- Ni4Pt7 (No. 2): PET-OMat-S (machine-learned potential) (remark: without LO-TO splitting) highest zone-center phonon frequency 209 cm⁻¹